Simulation summary

When the band of the Hf-N stretch of N bonded to two C and Hf (mixed with the rock of CH3 bonded to N; the higher in wavenumber of 2 such; one mode per cell) at the reacting site before the step O-H* + O-Hf(C5H5)(NMe2)2* → (O)2Hf(C5H5)(NMe2)* + HNMe2 (earlier: HfCp(NMe2)3 binds at O-H and loses NMe2 as HNMe2) on amorphous SiO2 with 4.1 OH per nm² (1.5 nm² cell) is calculated with rev-vdW-DF2 (remark: one small patch, and a learned potential made the glass), the average length of the stretching bonds is 2.015 angstrom.
We ran PBEsol on the band of the Si-Cl stretch of Cl bonded to Si (mixed with the motion of the slab's own bonds; one mode per cell) at the reacting site before the step Cl* + H* → HCl(g) (at the two atoms of one dimer (Si-Cl and Ge-H)) on otherwise clean Si(001)-2×1 (2.4 nm² cell) and found that its average length of the stretching bonds is 2.081 angstrom.
When the band of the O-H stretch of OH bonded to two Al (the higher in wavenumber of 2 such; 3 modes per cell) at the reacting site before the step O-H* + SiCl4 → O-SiCl3* + HCl on hydroxylated α-Al2O3(0001) surface with 15.3 bridging OH groups per nm² (in-plane cell area of 1.4 nm²) is calculated with PBEsol, the average length of the stretching bonds is 0.968 angstrom.
When the band of the O-H stretch of hydrogen-bonded OH bonded to two Hf (one mode per cell) at the reacting site before the step O-H* + SiMe3Cl → O-SiMe3* + HCl on hydroxylated (-111)-oriented monoclinic HfO2 surface with 2.3 × 10¹⁴ terminal and 2.3 × 10¹⁴ bridging OH per cm² (in-plane cell area of 1.3 nm²) is calculated with PBEsol, the average length of the stretching bonds is 1.030 angstrom.
We ran PBEsol on the band of the symmetric C-H stretch of CH2 bonded to C and N (one mode per cell) at the reacting site after the step Hf(NEtMe)4 → Hf(NEtMe)3* + NEtMe* on bare (0001) facet of β-phase Si3N4 (in-plane cell area of 1.5 nm²) (remark: the product may have lower forms) and found that its average length of the stretching bonds is 1.120 angstrom.